Task: estimate the r²SCAN result for Cu2Au8Zn3 (Cmmm).
Answer: absorption cross section per unit volume of a small sphere in water from 400 to 700 nm 22 μm²/μm³ and absorption cross section per unit volume of a small sphere in water from 700 to 1350 nm 2.0 μm²/μm³

Task: estimate the r2SCAN+rVV10 result for Ba2Ni3 (P-3m1).
Answer: barium 5d density of states at the Fermi energy per eV per barium atom 0.51 and nickel 3d density of states at the Fermi energy per eV per nickel atom 0.71

Q: What does r2SCAN+rVV10 give for Cs2Gd2Bi2S (I4/mmm)?
A: The product of resistivity and electron mean free path along the least favourable axis is 314 ×10⁻¹⁶ Ω m² and the degree of transport spin polarisation is 90 %.

Q: What does r²SCAN give for Ti5TaNb2 (Cm)?
A: The product of resistivity and electron mean free path along the least favourable axis is 10.1 ×10⁻¹⁶ Ω m².

Q: What does r2SCAN+rVV10 give for PdIr3Se8 (C2/m)?
A: The palladium 4d density of states at the Fermi energy per eV per palladium atom is 0.12, the iridium 5d density of states at the Fermi energy per eV per iridium atom is 0.66 and the selenium 4p density of states at the Fermi energy per eV per selenium atom is 0.37.

Task: estimate the HSE06 result for Lu2Mo4O15 (P21/c).
Answer: computed minimum direct energy gap 4.84 eV and computed energy gap including spin-orbit interaction 4.74 eV

Q: What does r²SCAN give for Y2Rh3PdGa4 (P-4m2)?
A: The density of states at the Fermi energy is 0.49 per eV per atom.

Task: estimate the HSE06 result for C16H48Si8 (P-1).
Answer: computed bandgap 4.44 eV